Calculated properties

orthorhombic Rb3Mg3H2Br7 in Cmcm was studied in r2SCAN+rVV10, where its calculated density equals 3.47 g cm⁻³, its energy above the convex hull of competing phases equals 39 meV/atom and its E_coh equals 3.05 eV atom⁻¹.